Calculated properties

## HSi (P3̄m1), -3% biaxial strain in the (0001) plane
GW (G₀W₀@PBE) results
calculated band gap: 3.01 eV

## L12 Co₃Ta, at 3 GPa
r2SCAN results
density of electronic states g(E) within roughly 0.2 eV on either side of the Fermi level: 0.678 states/eV per atom
average v_F: 3.038 10⁵ m/s

## S₂V, sheet, +3% biaxial strain in its plane
SevenNet-l3i5+D3(BJ) (machine-learned potential) results
remark: without LO-TO splitting
highest optical phonon frequency at Γ: 453 cm⁻¹

## Cr₈Mn₃O₁₆Zn (C222)
PBE+U results
formation energy from the elements: -2.31 eV atom⁻¹

## hexagonal GeSb₄Te₇, -1% biaxial strain in the (0001) plane
rev-vdW-DF2 results
elastic strain energy: 1.322 meV/atom
mean in-plane stress (negative in compression): -0.736 GPa

## FeLi₂O₂ (P3̄m1)
PBEsol results
net magnetic moment μ: 0.80 μB/atom

## N₂NaNb (R3̄m)
PBE results
calculated band gap: 1.03 eV

## CaPt (P213)
PBE results
remark: doubtful: it includes the strain energy of another functional's geometry
formation energy from the elements: -0.64 eV atom⁻¹

## CdCu₃O₈SiSn (R3m), -3% biaxial strain in the (0001) plane
PBEsol results
net magnetic moment μ: 0.21 μB/atom

## Cr₃N₄Zr (Cmmm)
PET-OMat-S (machine-learned potential) results
compression modulus: 210 GPa

## Al₈GaInP₁₀ (Cm), on the lattice of InGaAl8As10
HSE06@PBE results
calculated direct band gap: 2.291 eV

## Bi₂OSe₂, sheet, on the lattice of Bi2OS2
PBE results
IP: 5.34 eV

## MoS₂Se₂W (P6̄m2), +2% uniaxial strain along [1-100]
PBE+D3(BJ) results
minimum optical phonon frequency ω_min at the Γ point (imaginary modes negative): 28.43 cm⁻¹

## GeN₈Si₂Zr₃ (Pm)
RPBE results
remark: doubtful: it includes the strain energy of another functional's geometry
formation energy from the elements: -0.91 eV atom⁻¹

## FeSe (P6₃/mmc), spins ferromagnetic
revPBE results
net magnetic moment μ: 1.31 μB/atom

## BiLiSe₆Zr₂ (Pmm2)
PBEsol results
formation energy from the elements: -0.83 eV atom⁻¹

## NaS₂ (P6₃/mmc)
RPBE+D3 results
density of electronic states g(E) within roughly 0.2 eV on either side of the Fermi level: 1.024 states/eV per atom
ΔE (vs. I4̄2d phase): 937.6 meV/atom

## Be₃BiN (Pmmm)
PET-OMat-S (machine-learned potential) results
compression modulus: 94 GPa

## Na6GeS (P-6m2)
PBEsol results
theoretical density: 1.997 g/cm³
mean distance to the closest neighbouring atom: 2.928 Å
lattice parameter a: 5.088 Å
c-axis length: 8.998 Å
average distance from the Ge site to its 11 nearest neighbors: 3.124 Å

## TcN (Pm-3m), at 6 GPa
LAK results
density of electronic states g(E) within roughly 0.2 eV on either side of the Fermi level: 0.637 states/eV per atom

## Pt₂S₃Tl (P3̄m1), -1.5% biaxial strain in the (0001) plane
HSE06@PBE results
calculated direct band gap: 1.806 eV

## Ca₂MoO₈W (C2), -1.2% uniaxial strain along [010]
PBE results
calculated band gap: 3.24 eV

## MoN₃Zr₂ (P3̄m1)
PET-MAD-S 1.6 (machine-learned potential) results
minimum optical phonon frequency ω_min at the Γ point (imaginary modes negative): 126.1 cm⁻¹

## BaCaO₆Ti₂ (P4/mmm), +1.5% uniaxial strain along [100]
rigid-ion Morse (force field) results
mean atomic volume: 12.2 Å3/atom